Q: What does r²SCAN on HSE06 geometries give for an In-for-Al substitution in α-alumina (charge -1, spin 1/2, about C3 symmetry, nucleus: O with 4 Al at 1.80 to 2.03 Å, 4.23 Å from the atom with the most spin, mean of 3 alike) (remark: this charge is never the stable one; the sign means little, as η is near 1)?
A: The ¹⁷O quadrupole coupling constant is -2.18 MHz.

Task: estimate the DD-PBE0 on HSE06 geometries result for N on Si's site in beta-Si3N4 (space group P63/m) (charge +2, spin 1/2, about Cs symmetry, nucleus: Si with 4 N at 1.73 to 1.76 Å, 3.34 Å from the atom with the most spin, mean of 2 alike) (remark: the isotropic part lacks core polarization).
Answer: ²⁹Si Fermi contact term 2.36 MHz and ²⁹Si anisotropic hyperfine parameter b (with A∥ = a + 2b) -0.51 MHz

Task: estimate the PBEsol + non-self-consistent spin-orbit coupling on rescaled r²SCAN geometries result for an unsupported (100) film with a thickness of 0.41 nm, made of silver (space group Fm-3m) (2-atomic-layer film with current flowing along [011] at 300 K) (remark: not checked against measurements).
Answer: ballistic-limit G/W 5.42 G₀/nm, G_ballistic/A 1.04 ×10¹⁵ S/m², ratio of ballistic conductance per cross-sectional area to that of the bulk 1.12 and (σ/τ)/(σ/τ)_bulk at equal constant τ 1.10

Q: What does rev-vdW-DF2 give for CH3CHCH2* ⟶ CH2CHCH2* + H* at the Si-terminated (011) facet of IrSi (lattice constants b < a < c)?
A: The stretched C-H bond length in the TS geometry (bond breaking) is 1.31 Å, the TS imaginary mode frequency with a frozen slab (absolute value) is 332 cm-1, the net atomic Bader charges summed over the adsorbate in the transition state is -0.24 e and the zero-point energy contribution to the forward activation barrier is -0.14 eV.